Simulation summary

[hybrid DFT (HSE06)] LaPt2Si2 (P4/nmm), r2SCAN structure: (ρ₀λ)_a, constant mean free path = 10.1 ×10⁻¹⁶ Ω m², product of bulk resistivity and electron mean free path for current along c, with constant mean free path = 38.2 ×10⁻¹⁶ Ω m², ρ×λ figure of merit (constant mean free path, from the isotropic average of the conductivity tensor) = 13.3 ×10⁻¹⁶ Ω m²
[DFT (r2SCAN)] monoclinic Al3YN4 (Cm), O_i, ordered alloy: nearest-neighbor O-N distance (charge state 0) = 1.53 Å, nearest-neighbor O-Al distance (charge state -2) = 1.74 Å
[r2SCAN+rVV10] (111) face of germanium capped with fluorine atoms, reaction H2(g) + F* → H* + HF(g) (exchange with a surface group; the two bonds swap partners) at a surface Ge atom, slab model with a 1.25 nm² lateral cell: length of the newly formed H-Ge bond in the product = 1.53 Å
[DFT (PBEsol)] body-centered cubic molybdenum, Cr_Mo-V_Mo complex, in the energetically most favorable arrangement on its migration route (remark: a rival form or path lies close; this method missed its lab check): trace of the relaxation volume tensor = -9.6 Å^3
[LDA on r2SCAN geometries] cubic Cu (copper) (Fm-3m), intrinsic SF on (111), ε_xx = ε_yy = +2%, with x and y in the plane (remark: not checked against measurements): fault energy per unit area = 59.1 mJ/m²
[HSE06-D3(BJ)//r2SCAN+rVV10] bare amorphous Al2O3, reaction HfCl4 → HfCl3* + Cl* at a full inhibitor layer of (dimethylamino)trimethylsilane (bound by SiMe3(NMe2) → SiC4H12N* + CH3*; 0.9 per nm²), 1.11 nm² cell (remark: not checked against measurements; in the adsorbed product the ligand only bridges to the surface; one patch of a glass that a learned potential made): energy of the adsorbed products relative to the separated reactants = -1.97 eV
[harmonic transition-state theory on optB88-vdW//rev-vdW-DF2] N2H4* → 2 NH2* on Ni(111) (remark: the same calculation in rev-vdW-DF2 missed its lab check on barriers): lg(k_fwd/s⁻¹) at 200 °C = 9.6, lg(k_fwd/s⁻¹) at 300 °C = 10.3, lg(k_fwd/s⁻¹) at 400 °C = 10.9, common logarithm of the rate constant of the back reaction in s⁻¹ per site, at 300 °C and unit coverages = -3.3, log10 of the reaction probability per incident gas molecule at 300 °C = 0.0
[binary-encounter-Bethe (BEB) theory on Hartree-Fock orbitals with an ωB97M-V threshold] gaseous RuOCl, name: chlorooxoruthenium (remark: not checked against measurements; its ionization threshold is unsure; Hartree-Fock's electronic state may differ from DFT's; a ground state's spin is unsure): electron-impact ionisation rate coefficient for Maxwellian electrons at kT = 2 eV = 1.7e-16 m³/s, electron-impact ionisation rate coefficient for Maxwellian electrons at kT = 3 eV = 1.6e-15 m³/s, electron-impact ionisation rate coefficient for Maxwellian electrons at kT = 5 eV = 1.1e-14 m³/s, electron-impact ionisation rate coefficient for Maxwellian electrons at kT = 10 eV = 5.9e-14 m³/s